Simulation summary

HSE06 gives neutral antisite tantalum on the tungsten sublattice (site 1 of 2) in C3Nb3TaW2 in P3m1 (36-atom cell, from the pure elements) (remark: doubtful: it includes the strain energy of another functional's geometry) a formation energy of -1.11 eV.
LDA gives neutral antisite arsenic on the boron sublattice in Al2As3B in I-4m2 (30-atom cell, from the pure elements) (remark: doubtful: it includes the strain energy of another functional's geometry) a formation energy of -0.47 eV.
PBEsol predicts that a neutral yttrium-site vacancy in AlY2Zn in P4/mmm (32-atom cell, from the pure elements) has a formation energy of 2.36 eV.
MS-PBEl predicts that neutral antisite silicon on the bismuth sublattice in BiSc5Si2 in Fmmm (32-atom cell, from the pure elements) (remark: doubtful: it includes the strain energy of another functional's geometry) has a formation energy of 0.08 eV.
MACE-MPA-0+D3(BJ) (machine-learned potential) gives a neutral selenium-site vacancy (site 2 of 7) in GaIn7SSe7 in Pm (32-atom cell, from the pure elements) a formation energy of 2.27 eV.
HSE06 predicts that a neutral Ir interstitial in La2VIr4Si3 in P-4m2 (30-atom cell, from the pure elements) (remark: doubtful: it includes the strain energy of another functional's geometry) has a formation energy of 2.55 eV.
PBEsol gives neutral antisite vanadium on the palladium sublattice (site 5 of 5) in GaPd14V in P4/mmm (32-atom cell, from the pure elements) a formation energy of -0.96 eV.
HSE06 gives the neutral magnesium self-interstitial in Mg3Zr in P4/mmm (32-atom cell, Zr-rich) (remark: doubtful: it includes the strain energy of another functional's geometry) a formation energy of 2.40 eV.
r²SCAN+SOC predicts that a neutral Au vacancy (site 3 of 4) in La3Au8Al3 in P-1 (28-atom cell, from the pure elements) (remark: doubtful: it includes the strain energy of another functional's geometry) has a formation energy of 1.77 eV.
r²SCAN+D3(BJ) gives neutral antisite tellurium on the indium sublattice (site 4 of 4) in Ga4In4Se7Te in P1 (32-atom cell, from the pure elements) a formation energy of 2.52 eV.
PET-OMat-S (machine-learned potential) gives a neutral scandium-site vacancy in Li2MnScSe4 in P2/m (32-atom cell, from the pure elements) a formation energy of 5.58 eV.
AM05 predicts that a neutral niobium-site vacancy in BNbV in I4/mmm (30-atom cell, from the pure elements) (remark: doubtful: it includes the strain energy of another functional's geometry) has a formation energy of 6.32 eV.
r²SCAN+D3(BJ)-ATM predicts that a neutral oxygen-site vacancy (next to 2 In, 1 Mg and 1 Zn) in In4MgO8Zn in R3m (28-atom cell, from the pure elements) has a formation energy of 4.65 eV.
PBEsol+D3(BJ) predicts that neutral antisite phosphorus on the antimony sublattice (site 1 of 2) in Al5P2Sb3 in Imm2 (30-atom cell, from the pure elements) (remark: doubtful: it includes the strain energy of another functional's geometry) has a formation energy of -0.64 eV.
PBEsol predicts that neutral copper at an interstitial site in AgAsCs2 in Cmcm (32-atom cell, from the pure elements) (remark: doubtful) has a formation energy of 1.74 eV.
AM05 predicts that the neutral titanium self-interstitial in C8Si7Ti in Cm (64-atom cell, from the pure elements) (remark: doubtful: it includes the strain energy of another functional's geometry) has a formation energy of 3.78 eV.
HSE06 gives a neutral Ni vacancy in NbCo4Ni in F-43m (24-atom cell, from the pure elements) (remark: doubtful: it includes the strain energy of another functional's geometry) a formation energy of 1.51 eV.
MS1 predicts that the neutral vanadium self-interstitial in C4NbTa6V in P3m1 (48-atom cell, from the pure elements) (remark: doubtful: it includes the strain energy of another functional's geometry) has a formation energy of 3.40 eV.
r²SCAN predicts that the neutral scandium self-interstitial in CuInSc in P6_3/mmc (36-atom cell, from the pure elements) has a formation energy of 1.34 eV.
HSE06 gives neutral boron at an interstitial site in NO2Ti6 in P-31m (27-atom cell, from the pure elements) (remark: doubtful: it includes the strain energy of another functional's geometry) a formation energy of -0.67 eV.
PBEsol predicts that a neutral sulfur-site vacancy (next to 2 Sn and 1 Ti) in S8Sn3Ti in R-3m (24-atom cell, from the pure elements) has a formation energy of 1.11 eV.
r²SCAN predicts that a neutral Zn vacancy (site 3 of 3) in ZrPt6Zn5 in C2/m (36-atom cell, from the pure elements) (remark: doubtful) has a formation energy of 1.52 eV.
PBEsol gives neutral antisite indium on the zinc sublattice in InRhSrZn in R3m (32-atom cell, from the pure elements) a formation energy of -0.08 eV.
PBEsol gives a neutral oxygen-site vacancy (next to 1 In, 1 Mo and 1 Sb) in In2MoO8Sb in Cmmm (24-atom cell, from the pure elements) (remark: not the ground state) a formation energy of 3.29 eV.